Simulation summary

According to PET-OMAD-S (machine-learned potential), S_Se (next to 3 Sb) in a sheet of Bi₂Sb₄Se₆Te₃ (1 in 12) has a substitutional energy of 0.1 eV.
According to PET-MAD-S 1.6 (machine-learned potential), 15R-ZnS (R3m) has a formation energy of -1.0 eV/atom. Experiment gives ZnS (F-43m) a formation enthalpy of -205.98 kJ/mol, or -1.0674 eV/atom (298 K, more stable of two crystalline forms).
According to LDA (VWN), the RhRu₂ (001) surface (No. 15) (10.6 Å film) has a calculated electronic band gap of 0.0 eV.
According to PW91, a (100)-cut slab of Mn₂As (about 7 Å thick, with Cu for the outermost Mn) has a density of states N(E) averaged over approximately E_F ± 0.2 eV of 0.668 states/eV per atom, a spin polarization near the Fermi level of 10.61 % and a maximum spin magnetic moment on a single atom of 3.142 μB.